Simulation summary

formula  symmetry  case  functional  remark  result
cubic BaFeO3  Pm-3m, No. 221  Ga on the Fe site (Ga_Fe), substituted fraction x = 1/7  r2SCAN+rVV10  doubtful: it includes the strain energy of another functional's geometry  substitution energy -0.54 eV
Co4Pt3  I4/mmm, No. 139  -  EAM (force field)  -  volume 12.6 Å³/atom
(11-20) SrMg2Pt surface  R3m, No. 160  t_film = 13.8 Å  LDA  -  work function 3.27 eV
Mg2LaPt  Cmcm  (010) surface, 10.3 Å film  rev-vdW-DF2  doubtful: it includes the strain energy of another functional's geometry  surface energy 0.98 J/m2
ordered In0.875Al0.125As  R3m, No. 160  neutral As vacancy (V_As) (site 8 of 8), 48 atoms/cell  r2SCAN  -  mean outward shift of the defect site's first shell of neighbours -0.063 Å; largest shift of a host atom 0.893 Å
Nb8Mn5Fe3  Pm-3m, No. 221  -  HSE06  -  density of states within about 0.4 eV of the Fermi level 0.446 states/eV per atom; spin polarisation near the Fermi level 19.22 %; largest spin moment on one atom 2.431 μB
Ni3B  Cmcm  -  PBEsol  -  bulk modulus 246 GPa
InAl5N5P  P3m1, No. 156  neutral interstitial O (O_i), 48 atoms/cell  r2SCAN  -  density of states within about 0.4 eV of the Fermi level 0.041 states/eV per atom